Calculated properties

amorphous In-Ga-Zn oxide (In:Ga:Zn = 2:3:1), O atom (neighbours Ga at 1.98 Å (which has 5 O), Zn at 2.04 Å (4 O), In at 2.09 Å (5 O), In at 2.21 Å (6 O)), defect-free, quenched sample 8, 1 eV broadening, energy scale calibrated to ZnO's measured peak
functional: LAK with a full core hole on r²SCAN geometries
remark: not checked against measurements; a learned potential made the glass
peak cross-section of the O K-edge absorption (1st of 3 peaks): 0.78 Mb
peak cross-section of the O K-edge absorption (2nd of 3 peaks): 1.10 Mb
peak cross-section of the O K-edge absorption (3rd of 3 peaks): 0.34 Mb

Sb₂Te₃, recoil event initiated on the tellurium sublattice, tetradymite structure, primary knock-on atom coordinated by 3 Sb, 140-atom simulation cell at 0 K with the r2SCAN+rVV10 lattice, recoil roughly antiparallel to one bond (about 3° off), 86° from the nearest bond direction, 122° from [0001], straight-line path passing 1.2 Å from the Te atom 3.7 Å ahead, single 11.9 eV recoil event
functional: PBEsol on r²SCAN geometries
remark: not checked against measurements
energy stored in the relaxed damage: 2.77 eV

BSG oxide with a 4:15 B-to-Si atomic ratio (simulation cell Si₃₀B₈O₇₂), reaction Si-O + H2 → Si-H + H-O of one molecule with one Si-O bond, at a typical Si–O–Si linkage of 124°, breaking bond 1.63 Å, target Si bonded to 4 O, leaving O to 2 Si
functional: r²SCAN+rVV10
remark: barely checked against measurements; the glass is a bond-switching model; probably about 0.2 eV too low, to judge by coupled cluster on molecules
transition-state energy (relative to the free gas and the empty glass): 2.69 eV
activation barrier (from the molecule's lowest state beside the bond): 2.79 eV

single H₂O (molecular or dissociated into 2 OH) in a-GaZnO (Ga:Zn = 1:1), at a site beside a void where it rests at charge 0 as two hydroxyls, with O bonded to Ga at 1.92 Å, Zn at 2.12 Å, and O bonded to Zn at 2.07 Å, Zn at 2.13 Å, Zn at 2.20 Å, Fermi level at the conduction band minimum, against water vapour
functional: HSE06 (relaxed in HSE06)
remark: a learned potential made the glass; not checked against measurements, and a related check on crystals missed; without dispersion; one site in one model; includes a lasting rearrangement of the glass
formation energy (charge 0): -1.22 eV

amorphous Al2O3 on bixbyite In2O3(001), O atom (bonded to 3 Al at 1.73 to 1.94 Å; 2.1 Å from the defect's centre; 2.4 Å into the amorphous Al2O3 from the interface) at an O vacancy (charge +2; 1.9 Å into the amorphous Al2O3 from the interface) in a stack
functional: PBEsol ΔSCF on HSE06 geometries
remark: atoms' shifts narrowly missed their lab check; one small model of the interface; includes a wider rearrangement of the stack; includes this model's interface dipole
core-level O 1s binding-energy shift (relative to the mean line inside the bixbyite In2O3 without the defect): 1.43 eV
initial-state part of the O 1s shift (relative to the mean line inside the bixbyite In2O3 without the defect): 0.01 eV
final-state (screening) part of the O 1s shift (relative to the mean line inside the bixbyite In2O3 without the defect): 1.42 eV

conversion of adsorbed CH₂CH₂I and adsorbed oxygen into adsorbed CH₂ICH and adsorbed OH on W(110)
functional: RPBE//rev-vdW-DF2
remark: the path's real top is probably higher; only an estimate, as no saddle converged; the top lies below the separated reactants or products
activation barrier from the separately adsorbed reactants: 0.73 eV

ZrO₂ (polar orthorhombic, Pca2_1) with Mg on 3.12% of cation sites and O-site vacancies of which 1.56% of O sites are compensating and 3.12% uncompensated, σ = 0, Zr₃₁MgO₆₁ SQS (one configuration), monodomain, direction 1 = longest axis, direction 3 = +P defined from the fluorite structure
functional: LDA
remark: not checked against measurements
elastic constant C44: 73 GPa
elastic constant C55: 79 GPa
elastic constant C66: 110 GPa

lone Ir adatom on 3% biaxially compressed Au(111)
functional: r²SCAN+rVV10
remark: functionals disagree on its spin
distance to the nearest Au atom (at the easiest hop's saddle): 2.59 Å
height above the clean surface's outermost atom (at the easiest hop's saddle): 1.90 Å
Bader charge (at the easiest hop's saddle): 0.05 e
magnitude of its Hirshfeld spin moment (at the easiest hop's saddle): 1.56 μB

monoclinic ZrO₂, point defect Nᵢ, total spin moment of 0 μB in the +1 charge state and 1 μB in the 0 charge state, with a metastable structure in the +1 charge state
functional: HSE06
remark: a lower electronic state was found; one charge is never the lowest (negative U); one vibration describes it poorly; such values missed their lab check
Huang Rhys factor (charge +1, from the geometry of charge 0): 41
effective phonon energy (charge +1, along the +1/0 configuration coordinate): 48 meV
effective phonon energy (charge 0, along the +1/0 configuration coordinate): 36 meV

alpha-GaN, (Gaᵢ + B_Ga) complex, charge 0, spin 1/2, about Cs symmetry, nucleus: N with 1 B at 1.32 Å and 2 Ga at 1.88 Å, with the most spin
functional: DD-PBE0 on HSE06 geometries
isotropic ¹⁴N hyperfine coupling a: 13.4 MHz
axial ¹⁴N hyperfine coupling b (A∥ = a + 2b): 17.1 MHz
net spin on the atom (in its Voronoi cell): 0.314 electrons

a single Sb adatom on Ir(100)
functional: RPBE
remark: not checked against measurements
adsorption energy from the free atom (negative if bound): -4.956 eV

the first intermediate in the aqueous cleavage of the Si-N bond of Si(NH2)F2-NHSiH3 (a cluster model of silicon nitride) by HF with HCl, 3 further explicit waters, etchant at 1 mol/L, its parts already together, associative path; at this point: adduct
functional: B3LYP-D4/C-PCM
Si-N distance (bond to the leaving group): 1.702 Å

a-In₂O₃, O atom (bonded to 3 In; 3.66 Å from the defect) at an O vacancy (charge 0; the missing O was bonded to 3 In; nearest metals In at 1.9 Å, In at 2.0 Å, In at 2.3 Å, In at 2.5 Å and In at 3.4 Å)
functional: HSE06 on r²SCAN geometries
remark: such values missed their lab check; a learned potential made the glass; it may ionize in a larger cell; includes a lasting rearrangement of the glass
quadrupole coupling C_Q of ¹⁷O: 2.83 MHz

monolayer of AlGaSe₃ adopting the α-In₂Se₃ structure, layer sequence Se–Ga–Se–Al–Se from top to bottom, the polar form is the one with its fourfold metal below, in a form with sixfold metals and the middle anion off-centre, on its own relaxed lattice
functional: r2SCAN
remark: not checked against measurements
energy relative to the polar form: 24.85 meV per 5-atom cell

one Cd adatom on free-standing monolayer h-BN carrying a single Stone-Wales defect, landing site when arriving from above
functional: r²SCAN+rVV10
remark: the atom heals the defect
Bader charge of Cd: 0.03 e
Hirshfeld moment of Cd: 0.00 μB
net spin moment: 0.0 μB
shortest Cd-N distance: 3.56 Å
shortest Cd-B distance: 3.58 Å

the reaction CH3OH* → CH3O* + H* on Ru(0001) precovered with 2.9 tmm per nm², 1.02 nm² cell, tmm: trimethylenemethane
functional: harmonic transition-state theory on RPBE//rev-vdW-DF2
log10 of the forward rate constant in s⁻¹ (200 °C): -5.9
log10 of the forward rate constant in s⁻¹ (300 °C): -3.0
log10 of the forward rate constant in s⁻¹ (400 °C): -1.0
log10 of the backward rate constant in s⁻¹ (300 °C, per site at unit coverages): 3.2
log10 of the reaction probability per collision from the gas (300 °C, if the layer doesn't block it): -18.6

rutile GeO₂, point defect Si_O
functional: r2SCAN
Bader charge of the Si atom (defect charge +6): 3.33 e
Bader charge of the Si atom (defect charge +4): 2.10 e

AlN(10-10) with 1 ML of OH on Al and 1 ML of H on N (1 ML = one per top-layer atom of that element), reacted HBr (split into Br (with no bond to the surface) and H (on O)), coverage 1.08 × 10¹⁴ cm⁻²
functional: r²SCAN on r²SCAN+rVV10 geometries
remark: the surface is metastable, as it has a lower form; other products may be lower
shift of the vacuum level by the adsorbate (relative to the adsorbate-free surface): 0.81 eV

F substituting for Cu at the Σ5 (310)[001] symmetric tilt grain boundary in fcc Cu, one F atom per 0.20 nm² of boundary, pulled along its normal at 0 K with the lateral lattice held, 40-site bicrystal 3.6 Å across at its narrowest with boundaries 12 Å apart
functional: PBEsol
remark: not checked against measurements
change in the ideal tensile strength from the clean boundary's: -27.1 %

a C dangling bond (backed by three Si) with B in place of the C near the interface of Al2O3 on 4H-SiC(0001), 1.1 Å into the 4H-SiC from interface 2, the C face, (000-1), of 4H-SiC against Al2O3
functional: TASK
remark: one site in one model; the same calculation in HSE06 missed its lab check
transition level above valence band of 4H-SiC (+1/0): 0.02 eV
transition level above valence band of 4H-SiC (0/-1): 1.50 eV
transition level above valence band of 4H-SiC (-1/-2): 2.23 eV

atomic hydrogen incorporated interstitially just below the (100)-oriented Rh surface, H areal density 1.7 nm⁻², energetically preferred site between 2.15 and 4.3 Å deep
functional: r²SCAN+rVV10 on rescaled rev-vdW-DF2 geometries
absorption energy (H taken from gaseous ½ H2, negative if exothermic): 0.24 eV

amorphous SiO₂ surface at a coverage of 4.1 OH per nm², surface O atom (bonded to Si, and to Si of the adsorbate; 0.3 Å below the adsorbate-free surface's top heavy atom; one of 2 alike) beside the adsorbed product of the step O-H* + O-SiF3* → (O)2SiF2* + HF (earlier: SiF4 binds at O-H and loses F as HF), coverage 0.69 × 10¹⁴ cm⁻²
functional: r²SCAN on r²SCAN+rVV10 geometries
remark: one small patch, and a learned potential made the glass; the surface is metastable, as it has a lower form; the product may have lower forms
Bader charge of O (ground state): -1.60 e
Bader charge of O (with the core hole, counting its charge): -0.88 e
range of the initial-state O 1s shifts over the like atoms (highest less lowest): 0.17 eV

elementary step AlH(CH₃)₂* → AlH(CH₃)* + CH₃* on Al₃Sc(111) (Al/Sc termination) precovered with 5.2 I per nm², surface cell area 1.16 nm²
functional: r²SCAN+rVV10//rev-vdW-DF2
remark: the same calculation in rev-vdW-DF2 missed its lab check on clean surfaces' barriers; only an estimate, as no saddle converged; it binds differently on the clean surface
energy of the transition state less that on the clean surface, both relative to the gas: 0.75 eV

non-crystalline In–Ga–Zn oxide with [In]:[Ga]:[Zn] = 5:1:6, O atom (bonded to 2 In and 1 Ga at 1.84 to 2.21 Å), defect-free, melt-quenched sample 7
functional: HSE06 on r²SCAN geometries
remark: such values missed their lab check; a learned potential made the glass
quadrupole coupling C_Q of ¹⁷O: -5.78 MHz